DFT results

We ran HSE on RhMoTe4 in Pmn2_1 and found that its theoretical band gap E_g is 0.00 eV. When LaSc3Ge2 in P4/nmm is calculated with r²SCAN, the volume per atom is 23.4 Å³/atom. When Ba7Ru8O32 in P-4 is calculated with r²SCAN, the heat of formation is -1.68 eV atom⁻¹. We ran HSEsol on (NH4)3NaSn4F12 in P1 and found that its net magnetic moment μ is 0.00 Bohr magnetons per atom.